Computed values

threefold-coordinated N with a dangling bond (bonded to two Ga and one Al) near Si3N4/Al0.25Ga0.75N interfaces on polar Al0.25Ga0.75N faces, 0.9 Å into the Al0.25Ga0.75N from interface 2, the N face, (000-1), of Al0.25Ga0.75N against Si3N4, total charge 0, reaction: N• + H2 → N-H + H by HSE06 + transition-state theory with a kT/h prefactor (remark: one path at one site in one model; the released atom ends up bonded, not free; an end point may not be fully relaxed; more than one step, with one saddle converged; not checked against measurements) => base-10 logarithm of the zero-point-corrected forward rate in s⁻¹ at 125 °C 10.7, base-10 logarithm of the zero-point-corrected forward rate in s⁻¹ at 400 °C 11.9
neutral Ir atom interacting with a neutral Au atom in vacuum, lowest electronic state found, relative to the separate atoms by scalar-relativistic LDA (remark: not checked against measurements; lacks spin-orbit coupling, which matters here) => interaction potential at an internuclear distance of 1.2 Å 126.9 eV, interaction potential at an internuclear distance of 1.3 Å 79.67 eV, interaction potential at an internuclear distance of 1.4 Å 49.29 eV, interaction potential at an internuclear distance of 1.5 Å 29.79 eV, interaction potential at an internuclear distance of 1.6 Å 17.31 eV, interaction potential at an internuclear distance of 1.8 Å 4.262 eV
gaseous MoH(CO)2, name: dicarbonylhydridomolybdenum by ωB97X-D3(BJ) => distance between the molybdenum and hydrogen atoms 1.685 angstrom, Mo–C distance (center to ligand) 1.908 angstrom, C–Mo–C valence angle 77 °, carbon–molybdenum–hydrogen angle 91 °
the sublimation 1/2 Al2(OSiMe3)2Cl4(s) → AlC3Cl2H9OSi(g), molecular crystal, space group P21/c, 2 formula units per primitive cell by rev-vdW-DF2 (remark: this method missed its lab check on differences between like compounds; probably too high, as the crystal has no thermal expansion or disorder) => entropy change from crystal to vapour at 298 K and a pressure of 1 bar 236 J/(mol K)
gaseous SiCl2(NMe3)⁻, doublet, in loosely held pieces, anion of: dichloro(trimethylamine)silicon by ωB97X-D3(BJ) => Si partial atomic charge (Hirshfeld) -0.10 e, lowest Hirshfeld partial charge on any Cl atom -0.74 e, most positive stockholder (Hirshfeld) charge of any Cl atom -0.26 e, Hirshfeld spin population ρ_spin(Si) 0.78, lowest Hirshfeld spin population on a single Cl atom 0.00, highest Hirshfeld spin population among the chlorine atoms 0.09
anatase polymorph of TiO2 with 1 O-site vacancy and substitution of 1 Ti by Mg per 8 formula units, lowest arrangement found, stress-free, space group Cm, the ideal anatase cell's axes a ≤ b by DFT (LDA) (remark: the same calculation in r2SCAN+rVV10 missed its lab check; the anatase cell is probably only metastable; the cell is polar, so this may be a frozen ferroelectric's response) => soft-mode frequency (E ∥ a) 191 cm^-1, polar soft-mode frequency ωSM along b 54 cm^-1, soft-mode frequency (E ∥ c) 358 cm^-1, soft-mode fraction of the ionic dielectric constant along a 0.13, soft-mode fraction of the ionic dielectric constant along b 0.29, soft-mode fraction of the ionic dielectric constant along c 0.39
indium gallium zinc oxide InGaZnO4 (space group P2/m), substitutional nitrogen impurity at the oxygen site (N_O), with its cations ordered, on the O site with 3 In + 1 Zn neighbours at a mean 2.12 Å, net spin 0 μB at charge +5 and 1 μB at charge +4 by DFT-HSE06 (remark: it has rearranged away from the named sites; an unsure charge correction) => trap level Et − Ev (4+/5+) 0.21 eV, trap depth Ec − Et (4+/5+) 2.81 eV
a Si dangling bond (backed by three O) near the interface of SiO2 on the polar faces of 4H-SiC, 4.6 Å into the amorphous SiO2 from interface 1, the Si face, (0001), of 4H-SiC against SiO2, total charge 0, reaction: Si• + H2 → Si-H + H by HISS + transition-state theory with a kT/h prefactor (remark: one path at one site in one model; the same calculation in HSE06 missed its lab check) => base-10 logarithm of the zero-point-corrected forward rate in s⁻¹ at 125 °C 8.3, base-10 logarithm of the zero-point-corrected forward rate in s⁻¹ at 400 °C 10.4, base-10 logarithm of the reverse rate constant (s⁻¹) including zero-point energy at 125 °C 10.3, base-10 logarithm of the reverse rate constant (s⁻¹) including zero-point energy at 400 °C 11.6
the gas-phase dissociative ionization e⁻ + GaH2(NHMe) → GaH2 + NHMe⁺ (rearranged) + 2 e⁻ by CCSD(T)//ωB97X-D3(BJ) (remark: not checked against measurements) => 0 K thermochemical threshold energy 9.74 eV
amorphous In2O3, O atom (bonded to 3 In; to 4 In without the defect; 3.74 Å from the defect) at interstitial H (charge -1; as a hydroxyl; nearest metals In at 2.6 Å, In at 2.7 Å, In at 2.8 Å, In at 2.9 Å and In at 2.9 Å) by DFT-r2SCAN (remark: not checked against measurements; a learned potential made the glass; it may ionize in a larger cell; metals trap two of the electrons, and in HSE06 such forms are almost never as stable as charge +1; includes a lasting rearrangement of the glass; without the cell's charged background, about 0.2 eV higher per unit of positive charge; with the core hole its sign may differ) => O 1s binding energy shift in the initial-state approximation, relative to the O mean in the pristine film -0.03 eV, initial-state O 1s core-level shift (CLS) from the same atom's binding energy in the pristine structure 0.06 eV
amorphous In-Ga-Zn oxide (In:Ga:Zn = 4:1:1), O atom (bonded to 2 In and 1 Ga; to 3 In and 1 Ga without the defect; 2.80 Å from the defect) at an O vacancy holding two H (charge 0; as two H on metals; the missing O was bonded to 2 In, 1 Ga and 1 Zn; nearest metals Ga at 2.0 Å, In at 2.4 Å, Zn at 2.4 Å, In at 2.5 Å and In at 3.2 Å) by DFT-r2SCAN (remark: such values missed their lab check; a learned potential made the glass) => ¹⁷O QCC (C_Q) 4.83 MHz, ηQ 0.33
B2 ScCd, r2SCAN structure by r2SCAN+SOC + Boltzmann transport with a constant mean free path (remark: the same calculation in r2SCAN missed its lab check) => apparent Hall density at T = 295 K based on the magnitude of the average RH 4.62 ×10²² cm⁻³, Hall mobility μH at 295 K per nanometer of mean free path 1.14 cm²/Vs
the reaction TaCp(CO)4(g) + 2 SiH4(g) → TaSi2(s) + 5/3 CH3CHCH2(g) + 4 CO(g) + 3/2 H2(g) by rev-vdW-DF2 (remark: this method missed its lab check, putting depositions too far uphill) => ΔE_elec of reaction 0.96 eV, Gibbs free energy change at 200 °C for gaseous reactants and products each at 1 bar -1.83 eV, Gibbs free energy change at 300 °C for gaseous reactants and products each at 1 bar -2.43 eV, Gibbs free energy change at 400 °C for gaseous reactants and products each at 1 bar -3.02 eV
a-InGaZnO (In:Ga:Zn = 5:1:3), O atom (of a hydroxyl; neighbours Zn at 2.25 Å (which has 5 O), In at 2.33 Å (6 O), In at 2.48 Å (5 O); H at 0.969 Å; 0.97 Å from the defect) at interstitial H (charge +1; as a hydroxyl; nearest metals Zn at 2.6 Å, In at 2.8 Å, Zn at 2.8 Å, In at 2.9 Å and Ga at 3.0 Å) by r2SCAN with half a core hole (remark: such values missed their lab check; a learned potential made the glass; includes a lasting rearrangement of the glass) => chemical shift of the O K absorption edge onset vs. the same atom with the defect absent 2.32 eV, O K-edge XAS spectral centroid relative to that of the same atom in the absence of the defect 1.27 eV
Cu2O (space group Pn-3m), B on Cu's site, with the pure elements as reservoirs by DFT-HSE06 (remark: not checked against measurements) => formation energy with the Fermi level at midgap 0.35 eV, thermodynamically stable charge state at EF = E_VBM + Eg/2 0.00 e, defect formation energy ΔHD,q (q = +2, EF = EV) -0.24 eV, defect formation energy ΔHD,q (q = +1, EF = EV) -0.15 eV, defect formation energy ΔHD,q (q = 0, EF = EV) 0.35 eV
(2×1) reconstruction of clean Si(001), band of the symmetric Si-Cl stretch of Cl bonded to Si (mixed with the motion of the slab's own bonds; Si-Si stretch of Si bonded to three Cl and Si; one mode per cell) at the reacting site after the step SiHCl3(g) → SiCl3* + H* (at the two atoms of one dimer (bare Si and bare Si)), 2.4 nm² cell by DFT-PBEsol (remark: not checked against measurements; the product may have lower forms; less sure, as it couples to atoms that were held) => IIR per cell (E ⊥ surface) 3.9 km/mol
inward hopping of O at the Al termination of Al3Ta(110), 1.4 O atoms/nm², from its most stable site on the surface to that up to 2.15 Å deep by r2SCAN+rVV10 + harmonic transition-state theory on rescaled rev-vdW-DF2 geometries and vibrations (remark: not checked against measurements) => log10 k (k in s⁻¹) at 200 °C -18.0, log10 k (k in s⁻¹) at 300 °C -12.6, log10 k (k in s⁻¹) at 400 °C -8.8
V_O–2F complex near the interface of a-Al2O3 on a-InGaZn4O7, 6.4 Å into the amorphous InGaZn4O7 from interface 1 by DFT-HSE06 (remark: one site in one model; not checked against measurements) => total binding energy with respect to 2 isolated F atoms (positive = stable), with the charge state held at 0 9.02 eV, passivation energy gain relative to 2 free F atoms (positive = bound), for the Fermi level at EC in a-InGaZn4O7 9.02 eV
Ir(hfac)(CO)2 adsorbed on Ir(111), hfac: hexafluoroacetylacetonate by rev-vdW-DF2 (remark: this method missed its lab check) => E_ads (negative if bound) -2.85 eV, energy of formation from Ir(s), CH4(g), H2O(g), HF(g) and H2(g) 11.32 eV
gas-phase dissociative electron attachment e⁻ + P(OEt)3 → P(OEt)2 + OEt⁻ by r2SCAN-D4//ωB97X-D3(BJ) (remark: not checked against measurements) => 0 K thermochemical threshold energy 2.14 eV
the reaction RhF5* + AlH3F* → RhHF5* + AlH2F* on Rh(111) by r2SCAN+rVV10//rev-vdW-DF2 (remark: the same calculation in rev-vdW-DF2 missed its lab check; a much lower path may exist; only an estimate, as no saddle converged; the slab's lower magnetic state isn't used; further bonds break past the saddle) => ETS − EIS, with the reactants adsorbed separately as the initial state 2.43 eV
gas-phase reaction Al(N(CH3)2)2Br → Al(N(CH3)2)(CH3N)Br + CH3 by r2SCAN+rVV10//PBE0-D3(BJ) (remark: not checked against measurements) => reaction enthalpy ΔrH at T = 298 K 328.4 kJ mol⁻¹
surface-hydroxylated m-HfO2(-111) (2.3 OH_t and 2.3 OH_br per nm²), O atom (in C9H17HfN2O3; bonded to H and O, and to Hf of the surface; donating an H bond to O) of the adsorbed product of the step O-Hf(C5H5)(NMe2)2* + O3 → O-Hf(C5H5)(NMe2)(NMeCH2-OOOH)* (earlier: HfCp(NMe2)3 binds at O-H and loses NMe2 as HNMe2), coverage 0.76 per nm² by r2SCAN on r2SCAN+rVV10 geometries (remark: the product may have lower forms; less sure, as electrons probably drifted into a level that the hole pulls down) => atoms-in-molecules (AIM) charge on O with the core vacancy present and its charge counted -0.46 e, Bader electrons gained by the adsorbate upon core-hole creation (overestimates the charge transfer) 0.20
Al_2 on α-cristobalite SiO2(101) with 4.9 F/nm², lowest flat-lying form by r2SCAN+rVV10 => shortest Al-Al internuclear distance in the cluster 2.71 angstrom, shortest distance to a surface F atom 3.08 angstrom, net Bader charge of the cluster 0.11 e, sum of the Hirshfeld spin moments of the cluster atoms 1.8 μB, adhesion energy from a single-point free-cluster reference at the supported geometry (positive if bound) 0.31 eV
a shorted capacitor of wurtzite AlN (0001) between Ru(0001) electrodes, 8 cation planes thick, hcp Ru strained to fit the film, abrupt single-domain model, at the interface that the polarization points away from by r2SCAN+rVV10 (remark: not checked against measurements) => height of the first electrode layer above the film's outermost cations 2.64 angstrom, buckling of the first electrode layer 0.05 angstrom, areal Bader charge density of the nearer half of the electrode 2.92 e/nm², average Bader charge per N atom in the film's outermost N layer -2.08 e, maximum height of the film's N atoms above its outermost cation plane 0.61 angstrom
Co_3 cluster on the clean InP(110) surface, lowest form found, including any reaction with the surface by DFT-PBEsol (remark: the same calculation in r2SCAN+rVV10 missed its lab check; an atom lies within the surface; it reacts with the surface, and a lower structure may well be missing) => cluster binding energy per atom vs. separated adatoms on the surface (positive = bound) 1.20 eV, E_form per atom (vs. bulk metal) 0.69 eV, energy released per atom on forming the adsorbed cluster from free gas-phase atoms (positive if exothermic) 5.13 eV
rutile MgF2 (space group P42/mnm), Sb on Mg's site by DD-RSH-CAM => highest stable charge q 3 e, q_min (lowest stable charge state) -5 e
reaction Cu(acac)2* + H* → Cu(acac)* + Hacac* on Al-terminated θ-CuAl2(001), Hacac: acetylacetone (enol), acac: acetylacetonate by harmonic transition-state theory on rev-vdW-DF2 (remark: this method missed its lab check on barriers; a bond is so stretched that an adsorbate may be little more than its pieces; the barrier may be far too high, as the path may not begin at the reactant's lowest pose) => log10 of the site-normalized forward rate constant in s⁻¹ at unit coverages, 200 °C -8.4, log10 of the site-normalized forward rate constant in s⁻¹ at unit coverages, 300 °C -4.6, log10 of the site-normalized forward rate constant in s⁻¹ at unit coverages, 400 °C -1.9
amorphous In-Ga oxide (In:Ga = 1:1), O atom (neighbours Ga at 1.84 Å (which has 4 O), In at 2.08 Å (6 O), In at 2.10 Å (5 O); 2.47 Å from the defect) at an O vacancy (charge 0; the missing O was bonded to 3 In and 1 Ga; nearest metals Ga at 1.7 Å, In at 2.0 Å, In at 2.5 Å, In at 2.7 Å and In at 3.2 Å) by LAK on r2SCAN geometries (remark: such values missed their lab check; a learned potential made the glass; it may ionize in a larger cell) => ¹⁷O QCC (C_Q) 4.98 MHz, ηQ 0.22
the reaction MoO2Br2* → MoOBr2* + O* on Mo(110) precovered with 23.2 B per nm², 1.12 nm² cell by RPBE//rev-vdW-DF2 => transition-state energy relative to the gas-phase reactant -0.29 eV, ΔΔE_TS (covered − clean, each vs. gas phase) 2.69 eV
near-interfacial V_O in an amorphous Al2O3/InGaZnO4 bilayer, both layers amorphous, 6.4 Å into the amorphous InGaZnO4 from interface 1 by HISS (remark: one site in one model; the glass itself may hold the carrier; the defect moves or rebonds away from this site; a lower structure may be missing; the same calculation in HSE06 missed its lab check) => +2/0 CTL referenced to the VBM of amorphous InGaZnO4 3.55 eV
gaseous WO2F, name: fluorodioxotungsten by PBE0-D3(BJ)//ωB97X-D3(BJ) (remark: not checked against measurements) => vertical ionization energy 10.42 eV, AIE 9.80 eV, vertical first electron affinity 2.29 eV, adiabatic electron affinity 2.42 eV, VDE of the anion 2.56 eV